## C9H9ClO3 (space group P2_1, no. 4), under 1 GPa pressure
r2SCAN+D3(BJ) results
lowest optical phonon frequency at Γ (imaginary shown as negative): 32.38 cm⁻¹

## Ge2STe (space group R3m), +1.5% biaxial strain in the (0001) plane
GGA-PBEsol results
lowest optical phonon frequency at Γ (imaginary shown as negative): -53.45 cm⁻¹

## MgIn2Te4 (space group Ama2, no. 40)
MACE-MPA-0 (machine-learned potential) results
lowest optical phonon frequency at Γ (imaginary shown as negative): 28.20 cm⁻¹

## Ba2ZnO2Cl2 (space group C2/m)
SevenNet-l3i5 (machine-learned potential) results
lowest optical phonon frequency at Γ (imaginary shown as negative): 58.73 cm⁻¹